Relaxed structures from a DFT study of Ba on Hf's site next to interstitial Cu in HfO2 (P21/c)

They can include metastable forms, forms that only their symmetry keeps from distorting, and reference structures, such as a clean host or a free molecule. Many lattices were held, and may come from another functional. Learned potentials proposed many of the starting structures, and made any amorphous part.

A supercell with the defect (1 Ba, 1 Cu, 47 Hf and 96 O atoms, charge -1), relaxed in r2SCAN:
145
Lattice="-4.2489 10.3633 -5.2169 4.2489 10.3633 5.2169 11.0918 -5.1816 -5.2374" pbc="T T T"
Hf 7.678 5.397 -8.951
O 6.117 6.54 -7.948
O 6.62 3.841 -7.753
O 6.625 9.036 -7.725
O 8.457 0.842 -7.03
O 3.339 6.008 -7.001
O 8.396 6.044 -7.032
O 8.361 11.111 -6.892
Hf 5.083 4.969 -6.765
Hf 5.063 10.143 -6.715
Hf 7.298 2.373 -6.347
Hf 2.178 7.544 -6.316
Hf 7.266 7.575 -6.315
O 9.021 -1.723 -6.05
O 3.959 3.389 -6.122
O 9.01 3.42 -6.083
O -1.205 8.614 -6.059
O 9.026 8.604 -6.094
O 3.92 8.6 -6.024
O 10.82 -3.922 -5.35
O 5.727 1.226 -5.372
O 0.633 6.427 -5.383
O 10.815 6.54 -5.39
O 10.799 11.625 -5.352
O 5.715 6.441 -5.335
O 0.633 11.587 -5.327
O 5.709 11.605 -5.303
O 10.653 1.143 -5.181
O 6.239 3.942 -5.168
O 1.136 9.083 -5.179
O 6.214 9.104 -5.115
O 11.088 4.145 -5.034
O 7.961 1.78 -4.388
O 8.032 6.935 -4.423
O -2.197 12.097 -4.388
O 2.943 12.102 -4.394
O 7.996 12.158 -4.365
O 2.896 6.917 -4.348
Hf 9.754 -2.366 -4.165
Hf 4.718 2.751 -4.204
Hf -0.505 7.983 -4.179
Hf 9.769 7.996 -4.18
Hf -0.449 13.151 -4.166
Hf 9.754 13.171 -4.155
Hf 9.73 2.816 -4.138
Hf 4.634 7.979 -4.122
Hf 4.666 13.171 -4.139
Hf 6.872 0.196 -3.716
Hf 1.766 5.336 -3.697
Hf 6.888 5.407 -3.732
Hf 11.941 5.446 -3.702
Hf 1.731 10.575 -3.724
Hf 6.874 10.58 -3.715
Hf 11.976 10.566 -3.712
Hf 6.868 15.765 -3.713
Hf 11.826 0.237 -3.637
O 3.584 4.293 -3.566
O 8.613 9.541 -3.489
O 8.613 14.736 -3.485
O 8.608 -0.838 -3.435
O 8.583 4.351 -3.436
O -1.817 9.429 -3.436
O 3.446 9.479 -3.401
O 3.499 14.684 -3.442
O 0.077 6.38 -2.897
O 0.434 9.266 -2.771
O 5.3 1.3 -2.733
O 5.303 6.498 -2.728
O 10.384 6.536 -2.741
O 5.32 11.723 -2.724
O 10.401 11.696 -2.748
O 0.176 11.777 -2.728
O 5.296 16.872 -2.749
O 10.335 1.377 -2.642
O 5.902 3.754 -2.593
O 5.828 -1.369 -2.535
O 0.674 3.802 -2.512
O 10.895 3.859 -2.484
O 5.807 9.033 -2.527
O 10.897 9.022 -2.536
O 0.663 14.242 -2.529
O 5.806 14.214 -2.506
O 2.496 0.807 -1.768
O 7.582 0.8 -1.777
O 2.572 5.685 -1.779
O 7.574 6.025 -1.795
O 12.694 6.048 -1.779
O 2.449 11.15 -1.765
O 7.585 11.176 -1.791
O 2.508 16.4 -1.803
Hf 4.366 4.84 -1.677
Hf 9.325 10.132 -1.559
Hf 4.25 -0.239 -1.543
Hf -0.877 4.982 -1.521
Hf 9.318 4.971 -1.537
Hf -0.987 10.197 -1.548
Hf 4.275 10.202 -1.536
Hf -0.924 15.346 -1.513
Hf 4.231 15.328 -1.533
Ba 1.378 7.748 -1.182
Hf 6.466 2.341 -1.09
Hf 1.336 2.361 -1.091
Hf 11.53 2.386 -1.084
Hf 6.408 7.578 -1.066
Hf 11.539 7.576 -1.101
Hf 6.453 12.741 -1.1
Hf 1.311 12.753 -1.113
Hf 1.307 17.905 -1.085
O 3.154 3.289 -0.908
O 13.276 3.423 -0.875
O 8.196 8.578 -0.873
O 8.19 3.417 -0.844
O 3.061 13.801 -0.836
O 3.533 8.593 -0.729
O 4.868 6.356 -0.078
O 9.985 6.431 -0.134
O 4.871 11.626 -0.102
O 0.272 3.897 0.11
O 5.421 3.876 0.067
O 10.467 3.931 0.106
O 10.474 9.108 0.079
O 0.236 14.323 0.078
O 5.368 14.272 0.102
O 0.209 19.475 0.088
Cu 2.938 5.603 0.225
O 5.619 9.125 0.199
O 7.188 6.896 0.806
O 12.261 6.95 0.816
O 2.031 12.118 0.804
O 7.201 12.1 0.795
O 2.02 17.256 0.785
Hf 8.908 7.973 1.059
Hf 3.773 13.158 1.088
O 2.038 7.021 1.234
Hf 3.838 8.071 1.19
Hf 6.02 5.374 1.523
Hf 6.054 10.596 1.533
O 2.591 4.343 1.747
O 7.794 9.514 1.784
O 2.627 9.597 1.763
O 2.574 14.636 1.8
O 4.462 6.516 2.53
O 4.437 11.691 2.506
O 4.925 9.047 2.745
Hf 3.334 10.169 3.697
